First-principles data

With DFT (r2SCAN), we obtain for Pd<sub>7</sub>Pt<sub>6</sub>Cu<sub>19</sub> in Fm-3m, #225 a theoretical density of 12.45 g cm⁻³ and a formation energy with respect to competing phases of 11 meV per atom.

With r²SCAN+rVV10, we obtain for ordered AlAs<sub>0.8</sub>P<sub>0.2</sub> in I-4m2, #119 a theoretical density of 3.51 g cm⁻³, a formation energy with respect to competing phases of 275 meV per atom, a cohesive energy E<sub>c</sub> of 3.81 eV/atom and a DOS at E<sub>F</sub> of 0.14 per eV per atom.

With DFT (r2SCAN), we obtain for La<sub>2</sub>MoN<sub>3</sub> in P2<sub>1</sub>/m, #11 a theoretical density of 7.72 g cm⁻³, a cohesive energy E<sub>c</sub> of 5.87 eV/atom and a DOS at E<sub>F</sub> of 0.375 per eV per atom.

With r²SCAN+rVV10, we obtain for BiPtAlSe4 in P21/m a theoretical density of 7.06 g cm⁻³, a formation energy with respect to competing phases of 87 meV per atom and a cohesive energy E<sub>c</sub> of 3.88 eV/atom.

Calculations on Mn<sub>3</sub>Si in Pm-3n, #223 with DFT (r2SCAN) yield a theoretical density of 6.29 g cm⁻³, a formation energy with respect to competing phases of 111 meV per atom, a cohesive energy E<sub>c</sub> of 3.76 eV/atom and a DOS at E<sub>F</sub> of 0.64 per eV per atom. Experimentally, Mn3Si (Fm-3m) has a density of 6.72 g/cm³.

Calculations on MgPdBi<sub>2</sub> in P3m1, #156 with r²SCAN+rVV10 yield a theoretical density of 8.76 g cm⁻³, a formation energy with respect to competing phases of 186 meV per atom, a cohesive energy E<sub>c</sub> of 3.02 eV/atom and a DOS at E<sub>F</sub> of 0.50 per eV per atom.

With DFT (r2SCAN), we obtain for L21 Ru<sub>2</sub>MnGa a theoretical density of 10.26 g cm⁻³, a formation energy with respect to competing phases of -73 meV per atom, a cohesive energy E<sub>c</sub> of 5.00 eV/atom and a DOS at E<sub>F</sub> of 0.43 per eV per atom.

Calculations on HfZrSnO6 in P21/c with r²SCAN+rVV10 yield a theoretical density of 7.60 g cm⁻³, a formation energy with respect to competing phases of 21 meV per atom and a cohesive energy E<sub>c</sub> of 6.88 eV/atom.

With DFT (r2SCAN), we obtain for BaZnO in P4/nmm, #129 a theoretical density of 6.13 g cm⁻³, a formation energy with respect to competing phases of 53 meV per atom, a cohesive energy E<sub>c</sub> of 3.93 eV/atom and a DOS at E<sub>F</sub> of 0.13 per eV per atom.

With DFT (r2SCAN), we obtain for LiCr<sub>2</sub>AlSi<sub>2</sub> in P4mm, #99 a theoretical density of 3.60 g cm⁻³, a formation energy with respect to competing phases of 165 meV per atom, a cohesive energy E<sub>c</sub> of 3.67 eV/atom and a DOS at E<sub>F</sub> of 0.44 per eV per atom.

With r²SCAN+rVV10, we obtain for TiSeF8 in P21/c a theoretical density of 3.38 g cm⁻³, a formation energy with respect to competing phases of -8 meV per atom and a cohesive energy E<sub>c</sub> of 4.22 eV/atom.

Calculations on Cu3WO5 in Pmma with r²SCAN+U yield a theoretical density of 6.30 g cm⁻³ and a formation energy with respect to competing phases of 82 meV per atom.

Calculations on TiGeRuO<sub>6</sub> in Pc, #7 with DFT (r2SCAN) yield a theoretical density of 5.83 g cm⁻³, a formation energy with respect to competing phases of 17 meV per atom and a cohesive energy E<sub>c</sub> of 5.64 eV/atom.

Calculations on Fe<sub>2</sub>VO<sub>5</sub> in P-1, #2 with r²SCAN+U yield a theoretical density of 4.11 g cm⁻³ and a formation energy with respect to competing phases of 51 meV per atom.

Calculations on fluorite-type SrCl<sub>2</sub> with DFT (r2SCAN) yield a theoretical density of 3.08 g cm⁻³, a formation energy with respect to competing phases of -270 meV per atom and a cohesive energy E<sub>c</sub> of 4.32 eV/atom. When it is measured, the density is 3.052 g/cm³ (cubic, 298 K) and the cohesive energy is 295.2 kcal/mol.

With DFT (r2SCAN), we obtain for Li10Rh2H7 in P4/mmm a theoretical density of 2.50 g cm⁻³, a cohesive energy E<sub>c</sub> of 2.58 eV/atom and a DOS at E<sub>F</sub> of 0.19 per eV per atom.

With r²SCAN+rVV10, we obtain for Bi<sub>2</sub>PdHfO<sub>6</sub> in Pmna, #53 a theoretical density of 9.83 g cm⁻³ and a cohesive energy E<sub>c</sub> of 5.20 eV/atom.

Calculations on V<sub>3</sub>PdSb<sub>3</sub> in P2<sub>1</sub>/c, #14 with r²SCAN+rVV10 yield a theoretical density of 7.77 g cm⁻³, a formation energy with respect to competing phases of 24 meV per atom, a cohesive energy E<sub>c</sub> of 4.25 eV/atom and a DOS at E<sub>F</sub> of 0.45 per eV per atom.

With DFT (r2SCAN), we obtain for MnAu2Sn3 in P3m1 a theoretical density of 8.96 g cm⁻³, a formation energy with respect to competing phases of 58 meV per atom, a cohesive energy E<sub>c</sub> of 3.43 eV/atom and a DOS at E<sub>F</sub> of 0.35 per eV per atom.

With r²SCAN+rVV10, we obtain for Pb3ZrO5 in P21/c a theoretical density of 8.17 g cm⁻³, a formation energy with respect to competing phases of 59 meV per atom and a cohesive energy E<sub>c</sub> of 5.34 eV/atom.

With r²SCAN+rVV10, we obtain for Ru<sub>2</sub>IrO<sub>7</sub> in P2<sub>1</sub>/c, #14 a theoretical density of 7.70 g cm⁻³, a formation energy with respect to competing phases of 32 meV per atom and a cohesive energy E<sub>c</sub> of 5.12 eV/atom.

With r²SCAN+U, we obtain for Ni<sub>2</sub>SiO<sub>4</sub> in Pmma, #51 a theoretical density of 5.07 g cm⁻³. As measured, Ni2SiO4 (olivine, Pnma) has a density of 4.917 g/cm³ (298 K, X-ray diffraction).

Calculations on Mo<sub>3</sub>MnFe<sub>2</sub>NH<sub>2</sub> in Fd-3m, #227 with DFT (r2SCAN) yield a theoretical density of 8.54 g cm⁻³, a formation energy with respect to competing phases of 143 meV per atom, a cohesive energy E<sub>c</sub> of 4.37 eV/atom and a DOS at E<sub>F</sub> of 0.54 per eV per atom.

With DFT (r2SCAN), we obtain for MnGeSi<sub>2</sub>N<sub>5</sub> in P-1, #2 a theoretical density of 4.20 g cm⁻³, a formation energy with respect to competing phases of 43 meV per atom and a cohesive energy E<sub>c</sub> of 5.29 eV/atom.

With r²SCAN+rVV10, we obtain for rock-salt SnS a theoretical density of 5.19 g cm⁻³, a formation energy with respect to competing phases of 90 meV per atom, a cohesive energy E<sub>c</sub> of 3.70 eV/atom and a DOS at E<sub>F</sub> of 0.01 per eV per atom. In the lab, SnS (Pnma) shows a cohesive energy of 682 kJ/mol (heats of formation). In the lab, SnS (herzenbergite, Pnma) shows a density of 5.22 g/cm³.

Calculations on TlAgHg<sub>2</sub>Te<sub>4</sub> in I-42m, #121 with r²SCAN+rVV10 yield a theoretical density of 7.33 g cm⁻³, a formation energy with respect to competing phases of 36 meV per atom, a cohesive energy E<sub>c</sub> of 2.27 eV/atom and a DOS at E<sub>F</sub> of 0.00 per eV per atom.

Calculations on Li<sub>3</sub>ScNi<sub>2</sub> in Pm, #6 with DFT (r2SCAN) yield a theoretical density of 3.00 g cm⁻³, a formation energy with respect to competing phases of 33 meV per atom, a cohesive energy E<sub>c</sub> of 3.22 eV/atom and a DOS at E<sub>F</sub> of 0.53 per eV per atom.

With r²SCAN+U, we obtain for Zn<sub>7</sub>NiO<sub>8</sub> in Cm, #8 a theoretical density of 5.68 g cm⁻³.

With r²SCAN+U+rVV10, we obtain for Mn<sub>2</sub>HfSi<sub>2</sub>O<sub>9</sub> in Cm, #8 a theoretical density of 4.92 g cm⁻³.

With DFT (r2SCAN), we obtain for TaW2Mn4B4 in I4/mmm a theoretical density of 11.71 g cm⁻³, a cohesive energy E<sub>c</sub> of 5.91 eV/atom and a DOS at E<sub>F</sub> of 0.494 per eV per atom.

With DFT (r2SCAN), we obtain for ZrSi<sub>3</sub> in Pmma, #51 (NM calculation) a theoretical density of 3.87 g cm⁻³, a cohesive energy E<sub>c</sub> of 5.38 eV/atom and a DOS at E<sub>F</sub> of 0.164 per eV per atom.

Calculations on PbMnGeO<sub>4</sub> in Pnma, #62 with r²SCAN+U+rVV10 yield a theoretical density of 6.89 g cm⁻³.